β-Si$_{3}$N$_{4}$(0001) surface terminated with 6.0 NH$_{2}$ and 6.0 NH per nm², band of the rock of NH2 bonded to two Si (one mode per cell) at the reacting site before the step N-MoF5* + NH3 → N-MoF4(NH2)* + HF (earlier: MoF6 binds at N-H and loses F as HF; one surface proton had also moved), 1.5 nm² cell | rev-vdW-DF2 (remark: not checked against measurements; less sure, as it couples to atoms that were held) | infrared intensity (per cell, field normal to the surface) 1.5 km/mol
Si(100)-(2×1), with one NH2 and one H on each dimer, and every NH2 on the same side of the row, band of the Hf-Cl stretch of Cl bonded to Hf (mixed with the motion of the slab's own bonds; the lower in wavenumber of 2 such; one mode per cell) at the reacting site after the step N-H* + HfCl4 → N-HfCl3* + HCl, 1.2 nm² cell | PBEsol (remark: not checked against measurements; the product may have lower forms; less sure, as it couples to atoms that were held; rough, from few k-points) | infrared intensity (per cell, summed over both in-plane directions) 35 km/mol
(101) surface of α-cristobalite SiO$_{2}$ with 4.9 Q³ silanols/nm², band of the Hf-H stretch of HfH bonded to five C, N and O (one mode per cell) at the reacting site after the step O-Hf(C5H5)(NMe2)2* → O-HfH(C5H5)(NMe2)* + MeN=CH2 (earlier: HfCp(NMe2)3 binds at O-H and loses NMe2 as HNMe2), 1.6 nm² cell | rev-vdW-DF2 (remark: not checked against measurements; the product may have lower forms) | infrared intensity (per cell, field normal to the surface) 110 km/mol